Simulation summary

Formula; Space group; Functional; Isotropic aggregate V_S [km s⁻¹]; Debye temperature from elastic constants [K]
triclinic Ba4Sb3As; P1; PET-OMat-S (machine-learned potential); 1.643; 160.0
orthorhombic PdInPb; Ima2; MACE-MPA-0 (machine-learned potential); 1.374; 162.9
tetragonal La2Sb4O8BrCl; I4/mmm; SevenNet-0+D3(BJ) (machine-learned potential); 2.099; 273.5
monoclinic Hf4Ta2NbC7; C2/m; PET-MAD-S 1.6 (machine-learned potential); 3.629; 524.8
monoclinic Mg8RuRh3Ir2Au2; Pm; PET-OMAD-S (machine-learned potential); 2.550; 342.8
triclinic Ag4Zn4Al3GaTe12; P1; PET-OMat-S (machine-learned potential); 1.787; 189.8
ScCuSnS3; Cmc21; GGA-PBEsol; 2.723; 333.0
orthorhombic VCrGe2O8; Imm2; MACE-MPA-0 (machine-learned potential); 4.417; 678.8
orthorhombic Co10NiPtAl4; Imm2; SevenNet-l3i5 (machine-learned potential); 2.327; 344.6
monoclinic Be4Si3CN8; C2; PET-OMAD-S+D3(BJ) (machine-learned potential); 7.544; 1257
tetragonal B2NP; P-4m2; GGA-PBEsol; 8.062; 1291
monoclinic MgZn3W4N8; C2/m; PET-OMAD-S (machine-learned potential); 3.066; 478.5